Calculated properties

HSE06 ΔSCF on r²SCAN geometries predicts that a Ga atom (neighbours O at 1.83, 1.88 and 1.88 Å; H at 1.52 Å; nearest metal Ga at 3.03 Å; 1.52 Å from the defect) at interstitial H (charge -1; as H on metal; nearest metals Ga at 1.5 Å, Ga at 2.9 Å, Ga at 2.9 Å, Ga at 3.0 Å and Ga at 3.0 Å) in glassy Ga₂O₃ (remark: not checked against measurements; a learned potential made the glass; usually not the lowest form at this charge; includes a lasting rearrangement of the glass; without the cell's charged background, about 0.2 eV higher per unit of positive charge) has a Ga 2p core-level binding energy shift relative to the Ga average in the defect-free film of -0.35 eV.
LAK ΔSCF on r²SCAN geometries gives the nearest metal to an H on metal at interstitial H (charge -1) in In-Ga-Zn oxide (amorphous, 1:1:2 metal atomic ratio) (remark: not checked against measurements; a learned potential made the glass; without the cell's charged background, about 0.2 eV higher per unit of positive charge; some sites include a lasting rearrangement of the glass; most sites probably have a lower form) a mean shift in Ga 2p core-electron binding energy (ΔCEBE) across 5 sites where the atom is gallium, measured from that element's average in the defect-free film of -0.12 eV, a minimum Ga 2p core-level shift (CLS) across 5 Ga sites, referenced to the mean Ga binding energy in the defect-free film of -0.36 eV, a Ga 2p core-level shift (CLS) from the mean Ga 2p BE of the defect-free film, maximum across the 5 sites that are Ga of 0.18 eV, a mean shift in Zn 2p core-electron binding energy (ΔCEBE) across 14 sites where the atom is zinc, measured from that element's average in the defect-free film of 0.04 eV, a minimum Zn 2p core-level shift (CLS) across 14 Zn sites, referenced to the mean Zn binding energy in the defect-free film of -0.19 eV and a Zn 2p core-level shift (CLS) from the mean Zn 2p BE of the defect-free film, maximum across the 14 sites that are Zn of 0.73 eV.
r²SCAN ΔSCF predicts that a Ga atom (neighbours O at 1.82, 1.84 and 1.96 Å; H at 1.72 and 1.76 Å; nearest metal Zn at 2.89 Å; 1.66 Å from the defect) at an O vacancy holding two H (charge 0; as two H on metals; the missing O was bonded to 2 In, 1 Ga and 1 Zn; nearest metals Ga at 1.7 Å, Zn at 2.0 Å, In at 2.2 Å, In at 2.6 Å and Zn at 3.3 Å) in amorphous InGaZnO4 (cooled at 3 K/ps) (remark: not checked against measurements; a learned potential made the glass) has a Ga 2p core-level binding energy shift relative to the Ga average in the defect-free film of -0.21 eV.
HSE06 ΔSCF on r²SCAN geometries predicts that a Ga atom (neighbours O at 1.86, 1.86, 1.87 and 1.98 Å; H at 1.81 Å; nearest metal In at 2.97 Å; 1.81 Å from the defect) at interstitial H (charge -1; as H on metal; nearest metals Ga at 1.8 Å, In at 1.9 Å, In at 2.7 Å, Ga at 2.9 Å and Ga at 3.4 Å) in amorphous InGaO_x (In/Ga = 1/2) (remark: not checked against measurements; a learned potential made the glass; usually not the lowest form at this charge; without the cell's charged background, about 0.2 eV higher per unit of positive charge) has a Ga 2p core-level binding energy shift relative to the Ga average in the defect-free film of -0.61 eV.
HSE06 ΔSCF on r²SCAN geometries predicts that a Ga atom (neighbours O at 1.78, 1.84, 1.85 and 1.86 Å; nearest metal Zn at 2.81 Å) in In-Ga-Zn oxide (amorphous, 2:1:2 metal atomic ratio) (undefected host, quenched structure no. 4) (remark: not checked against measurements; a learned potential made the glass) has a Ga 2p core-level binding energy shift relative to the Ga average in the defect-free film of -0.23 eV.
r²SCAN ΔSCF on HSE06 geometries gives a Ga atom (bonded to 1 H at 1.83 Å and 4 N at 1.97 to 2.03 Å; bonded to the added H; 6.1 Å into the GaN from the interface at the Ga face (0001) of GaN) at interstitial H (charge -1; 5.5 Å into the GaN from the interface at the Ga face (0001) of GaN) in a stack of Al₀.₂₅Ga₀.₇₅N/GaN(0001) with the Al₀.₂₅Ga₀.₇₅N coherently strained to the substrate (remark: atoms' shifts narrowly missed their lab check; one small model of the interface; the alloy is an ordered stand-in) an EB(Ga 2p, with defect) − EB(Ga 2p, same atom without defect) of -0.69 eV.
PBEsol ΔSCF on r²SCAN geometries gives Nb substituting for Ga in α-gallium nitride (charge +2, atom: Ga with 4 N at 1.92 to 2.03 Å, 3.3 Å from the defect) (remark: such values missed their lab check, which had only other elements) a Ga 2p core-level shift relative to the perfect crystal of 0.91 eV.
HSE06 ΔSCF on r²SCAN geometries predicts that a Ga atom (neighbours O at 1.81, 1.85, 1.89 and 1.90 Å; nearest metal Zn at 3.04 Å; 3.02 Å from the defect) at interstitial H (charge +1; as a hydroxyl; nearest metals Zn at 2.3 Å, Ga at 2.5 Å, In at 2.7 Å, Zn at 2.8 Å and Ga at 3.0 Å) in In-Ga-Zn oxide (amorphous, 1:2:1 metal atomic ratio) (remark: not checked against measurements; a learned potential made the glass; includes a lasting rearrangement of the glass; without the cell's charged background, about 0.2 eV higher per unit of positive charge) has a Ga 2p core-level binding energy shift relative to the Ga average in the defect-free film of -0.25 eV.
HSE06 ΔSCF on r²SCAN geometries predicts that a Ga atom (neighbours O at 1.85, 1.86, 1.87 and 1.90 Å; nearest metal Zn at 3.07 Å) in amorphous In-Ga-Zn oxide (In:Ga:Zn = 1:1:4) (defect-free, quenched sample 2) (remark: not checked against measurements; a learned potential made the glass) has a Ga 2p core-level binding energy shift relative to the Ga average in the defect-free film of -0.09 eV.
HSE06 ΔSCF on r²SCAN geometries gives a Ga atom (neighbours O at 1.82, 1.84, 1.85 and 1.87 Å; nearest metal Ga at 3.16 Å) in In-Ga-Zn oxide (amorphous, 2:2:1 metal atomic ratio) (undefected host, quenched structure no. 3) (remark: not checked against measurements; a learned potential made the glass) a Ga 2p core-level binding energy shift relative to the Ga average in the defect-free film of -0.16 eV.
HSE06 ΔSCF on r²SCAN geometries gives a Ga atom (neighbours O at 1.83, 1.86 and 1.89 Å; H at 1.58 Å; nearest metal Zn at 2.98 Å; 1.58 Å from the defect) at an O vacancy holding one H (charge -1; as H on metal; the missing O was bonded to 2 Ga and 1 Zn; nearest metals Ga at 1.9 Å, Zn at 1.9 Å, Ga at 2.4 Å, Zn at 3.2 Å and Ga at 3.3 Å) in amorphous GaZnO_x (Ga/Zn = 1/1) (remark: not checked against measurements; a learned potential made the glass; metals trap two of the electrons, and in HSE06 such forms are almost never as stable as charge +1; without the cell's charged background, about 0.2 eV higher per unit of positive charge) a Ga 2p core-level binding energy shift relative to the Ga average in the defect-free film of -0.24 eV.
HSE06 ΔSCF gives a Ga atom (bonded to 3 N at 2.02 to 2.06 Å and 1 Si at 2.62 Å; 1.6 Å from the defect's centre; 0.3 Å into the GaN from the interface at the Ga face (0001) of GaN) at an O vacancy (charge 0; 1.2 Å into the amorphous SiO2 from the interface at the Ga face (0001) of GaN) in a stack of SiO2 on the polar faces of GaN (remark: atoms' shifts narrowly missed their lab check; one small model of the interface) an EB(Ga 2p, with defect) − EB(Ga 2p, same atom without defect) of -0.16 eV.
HSE06 ΔSCF on r²SCAN geometries predicts that a Ga atom (neighbours O at 1.80, 1.82, 1.83 and 1.84 Å; nearest metal Ga at 3.04 Å) in In-Ga-Zn oxide (amorphous, 1:3:2 metal atomic ratio) (undefected host, quenched structure no. 1) (remark: not checked against measurements; a learned potential made the glass) has a Ga 2p core-level binding energy shift relative to the Ga average in the defect-free film of -0.19 eV.
r²SCAN ΔSCF gives a Ga atom (neighbours O at 1.83, 1.84, 1.88 and 1.91 Å; nearest metal Ga at 2.83 Å; 2.77 Å from the defect) at interstitial H (charge +1; as a hydroxyl; nearest metals Ga at 2.4 Å, Ga at 2.5 Å, In at 2.5 Å, Ga at 2.8 Å and Ga at 2.9 Å) in amorphous In-Ga oxide (In:Ga = 1:5) (remark: not checked against measurements; a learned potential made the glass; without the cell's charged background, about 0.2 eV higher per unit of positive charge) a Ga 2p core-level binding energy shift relative to the Ga average in the defect-free film of 0.09 eV.